Computed values

[DFT-PBEsol] rutile NiF2 (P42/mnm), +1.6% biaxial strain in the (001) plane, other dimensions held: electron effective mass = 2.15 electron masses
[PBE+D3(BJ)] Al₈Te₂Se₃S₃ (P3m1, No. 156): electron effective mass = 0.50 electron masses
[DFT-PBE] Sr6N2BiAs (Fm-3m): electron effective mass = 0.12 electron masses
[GLLB-SC] GeO, sheet: electron effective mass = 0.66 electron masses